Simulation summary

The initial uptake of AsH3 with no inhibitor on Ge(100)-(2×1):H with one H per dimer atom versus amorphous SiO2 with 4.1 OH nm⁻² (precursor at 10 Pa) was studied in transition-state theory on HSE06-D3(BJ)//r2SCAN+rVV10 (no better than guessing on published processes) (remark: r2SCAN+rVV10 missed its lab check on sticking probabilities; first steps on ideal surfaces, not a film's selectivity; one patch of a glass that a learned potential made; the limits are for a further step that takes 1 s or no time; the slab has a lower form; this approach missed its lab check on selectivity; uptake on H-terminated Ge may be too low), where its decadic logarithm of the rate of uptake on H-terminated Ge normalised to that on SiO2 (lower bound, 400 °C) equals 1.2, its decadic logarithm of the rate of uptake on H-terminated Ge normalised to that on SiO2 (lower bound, 500 °C) equals 1.1, its decadic logarithm of the rate of uptake on H-terminated Ge normalised to that on SiO2 (lower bound, 600 °C) equals 1.0, its upper bound on log10 of the ratio of the uptake rate on H-terminated Ge to that on SiO2 at 400 °C equals 5.7, its upper bound on log10 of the ratio of the uptake rate on H-terminated Ge to that on SiO2 at 500 °C equals 5.0 and its upper bound on log10 of the ratio of the uptake rate on H-terminated Ge to that on SiO2 at 600 °C equals 4.5.